rVV10 predicts that C5H6O2 (P21/c, #14) (pressurized to 1.5 GPa) (remark: doubtful: the cell isn't fully relaxed; without LO-TO splitting) has a top zone-centre optical mode of 3144 cm^-1.

Stillinger-Weber (force field) gives Hg3STe2 (Imm2) (remark: without LO-TO splitting) a top zone-centre optical mode of 329 cm^-1.

PET-OMat-S (machine-learned potential) gives CoNi2PtSi5 (Imm2, #44) (remark: without LO-TO splitting) a top zone-centre optical mode of 405 cm^-1.

r²SCAN predicts that BaBiHZn (P3m1, #156) (remark: without LO-TO splitting) has a top zone-centre optical mode of 1261 cm^-1.

MACE-MPA-0 (machine-learned potential) gives CdCu2SSnTe3 (Cm, #8) (remark: without LO-TO splitting) a top zone-centre optical mode of 265 cm^-1.

LDA predicts that CCo2MgRu (P4/mmm, #123) (remark: doubtful; without LO-TO splitting) has a top zone-centre optical mode of 638 cm^-1.

r²SCAN predicts that Co4AgAl5 (P4/mmm) (remark: without LO-TO splitting) has a top zone-centre optical mode of 426 cm^-1.

SevenNet-l3i5 (machine-learned potential) gives CsY2H7 (Cmmm) (remark: without LO-TO splitting) a top zone-centre optical mode of 1429 cm^-1.